{"formula": "bare (111) face of copper", "case": "reaction HfCl4 → HfCl3* + Cl* at a full inhibitor layer of 1,3-diisopropylimidazol-2-ylidene (bound by IiPr → IiPr*; 1.3 per nm²), less one molecule per cell,, 1.48 nm² surface unit cell", "xc": "r²SCAN+rVV10", "transition-state Hf–Cl distance (reacting atoms) [angstrom]": 3.07, "transition-state Cl–Cu distance (reacting atoms) [angstrom]": 2.37}